Simulation summary

- intermediate of the gas-phase ligand exchange Si(OCH3)4 + SiH3N(CH3)2 → Si(N(CH3)2)(OCH3)3 + SiH3OCH3, singlet, with both the old and the new bonds: ωB97X-D3(BJ) r_Si–O (bond formed during the reaction) 1.89 Å, Mayer bond index of the Si-O bond that the reaction creates 0.56
- first transition state in the aqueous cleavage of the Si-O bond of Si(OH)2-O in the ring Si(OH)2O(SiH2O)3 (a cluster model of SiO2) by HF with H3PO4, 3 further explicit waters, etchant at 1 mol/L, its parts already together, associative path; at this point: Si-F forms and H transfer: B3LYP-D4/C-PCM Si–O_LG distance (LG: leaving group) 1.639 Å, imaginary frequency magnitude 169 cm^-1, length of the forming Si–F bond 2.198 Å, angle between the forming bond and the leaving-group bond 81 deg
- first transition state in the aqueous cleavage of the Si-O bond of SiF-O at a corner of the prism Si6O9, on the edge between its two triangles, whose other corners bear H (a cluster model of SiO2) by acid hydrolysis with H3O⁺, 3 further explicit waters, etchant at 1 mol/L, associative path; at this point: Si-O forms: B3LYP-D4/C-PCM Si–O_LG distance (LG: leaving group) 1.631 Å, imaginary frequency magnitude 103 cm^-1, length of the forming Si–O bond 2.360 Å, angle between the forming bond and the leaving-group bond 82 deg
- third transition state (TS3) in the mechanism by which HF breaks the Si–O bond of Si(OH)F2-OSiH3 (a cluster representing SiO2) in water, 1 further explicit water, etchant at 1 mol/L, associative path; at this point: 2 H transfers: B3LYP-D4/C-PCM Si–O_LG distance (LG: leaving group) 1.730 Å, imaginary frequency magnitude 122 cm^-1
- the second intermediate in the aqueous cleavage of the Si-O bond of Si(OH)3-OCH3 (a cluster model of deposited SiO2) by H3PO4, 3 further explicit waters, etchant at 1 mol/L, associative path; at this point: adduct: B3LYP-D4/C-PCM Si–O_LG distance (LG: leaving group) 1.962 Å
- the first transition state in the aqueous cleavage of the Si-O bond of Si(OH)2F-OH by water (helped by H3PO4), 3 further explicit waters, etchant at 1 mol/L, associative path; at this point: Si-O forms: B3LYP-D4/C-PCM Si–O_LG distance (LG: leaving group) 1.632 Å, imaginary frequency magnitude 139 cm^-1, length of the forming Si–O bond 2.228 Å, angle between the forming bond and the leaving-group bond 86 deg
- fourth transition state in the aqueous cleavage of the Si-O bond of Si(OSiH3)3-OH (a cluster model of SiO2) by water (helped by H2PO4⁻), 3 further explicit waters, etchant at 1 mol/L, associative path; at this point: Si-O breaks: B3LYP-D4/C-PCM Si–O_LG distance (LG: leaving group) 2.341 Å, imaginary frequency magnitude 101 cm^-1
- second intermediate in the aqueous cleavage of the Si-O bond of SiF-O at a corner of the prism Si6O9, on the edge between its two triangles, whose other corners bear H (a cluster model of SiO2) by H3PO4, 3 further explicit waters, etchant at 1 mol/L, associative path; at this point: adduct: B3LYP-D4/C-PCM Si–O_LG distance (LG: leaving group) 1.736 Å
- first intermediate of hydrolysis of the Si-O bond of the SiO2 cluster model SiF3-OSi(OH)3 in water, 6 further explicit waters, in pure water, associative path; at this point: adduct: B3LYP-D4/C-PCM Si–O_LG distance (LG: leaving group) 1.633 Å
- first transition state in the aqueous cleavage of the Si-O bond of Si(OH)2F-OH by water, 3 further explicit waters, in pure water, associative path; at this point: Si-O forms: B3LYP-D4/C-PCM Si–O_LG distance (LG: leaving group) 1.646 Å, imaginary frequency magnitude 118 cm^-1, length of the forming Si–O bond 2.307 Å, angle between the forming bond and the leaving-group bond 82 deg
- post-reaction complex of the gas-phase ligand exchange Pt(acac)2 + SiCl4 → Pt(acac)Cl + SiCl3OC(CH3)(CHC(CH3)(O)), singlet; acac: acetylacetonate: ωB97X-D3(BJ) r_Si–O (bond formed during the reaction) 1.77 Å, Mayer bond index of the Si-O bond that the reaction creates 1.69
- third transition state in the aqueous cleavage of the Si-O bond of Si(OH)F2-OH by H2PO4⁻, 3 further explicit waters, etchant at 1 mol/L, associative path; at this point: Si-O breaks: B3LYP-D4/C-PCM Si–O_LG distance (LG: leaving group) 2.269 Å, imaginary frequency magnitude 156 cm^-1
- fifth transition state in the aqueous cleavage of the Si-O bond of Si(OSiH3)F2-OSiH3 (a cluster model of SiO2) by F⁻, 6 further explicit waters, etchant at 1 mol/L, associative path; at this point: Si-O breaks: B3LYP-D4/C-PCM Si–O_LG distance (LG: leaving group) 2.475 Å, imaginary frequency magnitude 64 cm^-1
- transition state 2 of the Si(OH)2F-OSi(OH)3 + HF2⁻ reaction in aqueous solution (Si–O scission, cluster model of SiO2), 2 further explicit waters, etchant at 1 mol/L, associative path; at this point: Si-O breaks and H transfer: B3LYP-D4/C-PCM Si–O_LG distance (LG: leaving group) 1.956 Å, imaginary frequency magnitude 92 cm^-1
- third transition state in the aqueous cleavage of the Si-O bond of Si(OH)F2-OSiH3 (a cluster model of SiO2) by water, 4 further explicit waters, in pure water, associative path; at this point: H transfer: B3LYP-D4/C-PCM Si–O_LG distance (LG: leaving group) 1.839 Å, imaginary frequency magnitude 495 cm^-1
- the second transition state in the aqueous cleavage of the Si-O bond of Si(OH)2F-OH by acid hydrolysis with H3O⁺, 3 further explicit waters, etchant at 1 mol/L, associative path; at this point: H transfer: B3LYP-D4/C-PCM Si–O_LG distance (LG: leaving group) 1.691 Å, imaginary frequency magnitude 462 cm^-1
- second transition state in the aqueous cleavage of the Si-O bond of Si(OH)-O at a corner of the cage Si4O6, whose other corners bear H (a cluster model of SiO2) by water (helped by H3PO4), 3 further explicit waters, etchant at 1 mol/L, associative path; at this point: Si-O breaks and 2 H transfers: B3LYP-D4/C-PCM Si–O_LG distance (LG: leaving group) 2.004 Å, imaginary frequency magnitude 421 cm^-1
- intermediate in the aqueous cleavage of the Si-O bond of Si(CH3)(OH)2-OSiH3 (a cluster model of a low-k organosilicate) by water (helped by acetic acid), 3 further explicit waters, etchant at 1 mol/L, associative path; at this point: adduct: B3LYP-D4/C-PCM Si–O_LG distance (LG: leaving group) 1.774 Å
- fourth transition state in the aqueous cleavage of the Si-O bond of SiF3-OSn(OH)3 (a cluster model of a silicate of Sn) by HF2⁻, 3 further explicit waters, etchant at 1 mol/L, associative path; at this point: 2 H transfers: B3LYP-D4/C-PCM Si–O_LG distance (LG: leaving group) 1.861 Å, imaginary frequency magnitude 215 cm^-1
- intermediate in the aqueous cleavage of the Si-O bond of Si(OH)3-OH by acid hydrolysis with H3O⁺, no further explicit waters, etchant at 1 mol/L, associative path; at this point: adduct: B3LYP-D4/C-PCM Si–O_LG distance (LG: leaving group) 1.925 Å
- second transition state for Si–O bond cleavage by aqueous F⁻ in the SiO2 cluster model Si(OH)2F-OSi(OH)3, 2 further explicit waters, etchant at 1 mol/L, associative path; at this point: Si-O breaks: B3LYP-D4/C-PCM Si–O_LG distance (LG: leaving group) 2.510 Å, imaginary frequency magnitude 129 cm^-1
- second transition state in the aqueous cleavage of the Si-O bond of Si(OH)2-O in the ring Si(OH)2O(SiH2O)2 (a cluster model of strained SiO2) by F⁻ with NH4⁺, 3 further explicit waters, etchant at 1 mol/L, its parts already together, associative path; at this point: Si-O breaks: B3LYP-D4/C-PCM Si–O_LG distance (LG: leaving group) 2.353 Å, imaginary frequency magnitude 183 cm^-1